Calculated properties

rhombohedral Au-Cu compound Au2Cu3 (R-3m), neutral Au vacancy defect, 35-atom simulation cell, Cu-rich chemical potentials by GGA-PBEsol => E_form 1.57 eV
cubic Cs2SiH6 (Fm-3m), neutral Cs vacancy defect, vs. pure elements, 36 atoms/cell by mBEEF (remark: doubtful: it includes the strain energy of another functional's geometry) => E_form 3.77 eV
B27 YCu, neutral Cu self-interstitial, 32-atom simulation cell, Cu-rich chemical potentials by HSE06 hybrid DFT (remark: doubtful: it includes the strain energy of another functional's geometry) => E_form 1.15 eV
trigonal zirconium iridium arsenide (ZrIrAs) (P31m), neutral As-on-Ir antisite, vs. pure elements, 27 atoms/cell by MACE-MPA-0 (machine-learned potential) => E_form 1.47 eV
orthorhombic ordered AlAs0.2Sb0.8 (Imm2), neutral Sb vacancy defect (site 1 of 2), vs. pure elements, 50 atoms/cell by r2SCAN meta-GGA => E_form 3.87 eV
monoclinic titanium chloride (TiCl3) (C2/c), neutral Cl vacancy defect (site 3 of 3), 32-atom simulation cell, Ti-rich chemical potentials by r²SCAN+D3(BJ)-ATM => E_form 0.64 eV
monoclinic Ca-Cu-In compound CaCuIn4 (P21/m), neutral Cu vacancy defect, vs. pure elements, 24 atoms/cell by SevenNet-0 (machine-learned potential) => E_form 0.16 eV
ScTi2Al4 (I4/mmm), neutral Ti-on-Sc antisite, 28-atom cell, from the pure elements by PET-MAD-S 1.6 (machine-learned potential) => E_form 0.72 eV
triclinic Ba-Al compound Ba2Al3 (P-1), neutral Al vacancy defect (site 1 of 2), 30-atom simulation cell, Ba-rich chemical potentials by r²SCAN+SOC (remark: doubtful: it includes the strain energy of another functional's geometry) => E_form 0.52 eV
ScIn5N6 (P3m1), neutral In vacancy (site 4 of 5), 36-atom cell, from the pure elements by r2SCAN meta-GGA => E_form 6.39 eV
monoclinic BeSnPAs (Cc), neutral As vacancy defect, vs. pure elements, 32 atoms/cell by HSE06 hybrid DFT (remark: doubtful: it includes the strain energy of another functional's geometry) => E_form 2.36 eV
tetragonal Sc8GeAs5 (I-4), neutral As vacancy defect (site 2 of 2), vs. pure elements, 28 atoms/cell by r2SCAN meta-GGA => E_form 4.07 eV